compound; system; functional; remark; result
amorphous Ge-Te-Sb (30 at.% Te and 20 at.% Sb, balance Ge); -; r²SCAN+rVV10; "a learned potential made the glass; this method failed its lab check; its conductivities tend to be low"; thermal conductivity at 600 K from Allen-Feldman theory 0.179 W/(m·K)
amorphous Hf₀.₅₁Zr₀.₂₄Si₀.₁₄Ta₀.₁₁O₂.₀₆; -; r²SCAN+rVV10; a learned potential made the glass; "density 7.308 g cm⁻³; Young's modulus 126.957 GPa; mean cationic coordination number ⟨CN⟩ 6.050; average bond length d_avg 2.055 Å; formation energy E_f -3.511 eV/atom"
amorphous Si84Sr16 oxynitride with 74% N; -; r²SCAN+rVV10; a learned potential made the glass; "constant-volume specific heat (harmonic approximation, 100 K) 0.195 J/(g K); constant-volume specific heat (harmonic approximation, 150 K) 0.320 J/(g K); constant-volume specific heat (harmonic approximation, 200 K) 0.432 J/(g K); constant-volume specific heat (harmonic approximation, 250 K) 0.528 J/(g K); constant-volume specific heat (harmonic approximation, 300 K) 0.609 J/(g K); constant-volume specific heat (harmonic approximation, 400 K) 0.730 J/(g K)"
amorphous O-Si-N (36.4 at.% Si and 18.2 at.% N, balance O); C_O, mean of the individual site values; HSE06; "this method missed its lab check in oxides; a learned potential made the glass; HSE06 spreads holes too much in silica"; "vertical transition level (-1 → 0) relative to the valence band maximum 1.76 eV; E_C − E_t, vertical transition -1 → 0 3.77 eV; vertical transition level (-2 → -1) relative to the valence band maximum 2.87 eV; E_C − E_t, vertical transition -2 → -1 2.59 eV"
amorphous Hf₀.₄₈Si₀.₃₅Al₀.₁₇O₁.₉₂; -; r2SCAN; a learned potential made the glass; ε_s 10.736
amorphous Si₀.₆₉P₀.₁₇Ca₀.₁₄O₁.₉₅; -; r²SCAN+rVV10; "a learned potential made the glass; this method failed its lab check; its conductivities tend to be low"; "κ_AF at room temperature 0.827 W/(m·K); thermal diffusivity at room temperature 0.462 mm²/s"
amorphous Ta50Ti30Nb20 oxide; -; r²SCAN+rVV10; a learned potential made the glass; "mean Born effective charge (BEC) on niobium atoms 6.52 e; mean Born effective charge (BEC) on oxygen atoms -2.55 e; mean Born effective charge (BEC) on tantalum atoms 6.35 e; mean Born effective charge (BEC) on titanium atoms 5.08 e"
amorphous Te₀.₄₉Se₀.₃₉Ge₀.₁₂; -; r²SCAN with HSE06's shift; "a learned potential made the glass; this method failed a lab check: Tauc gap, between like materials"; calculated E_Tauc 0.748 eV